Computed values

Compound, Space group, Method, Calculated band gap [eV], expt.
Sc3GaCdZnO8, R3m, PBE0+D3(BJ)-ATM, 5.07, -
BeTe, Fm-3m, PBEsol, 0.00, BeTe (F-43m): band gap 2.8 eV (indirect)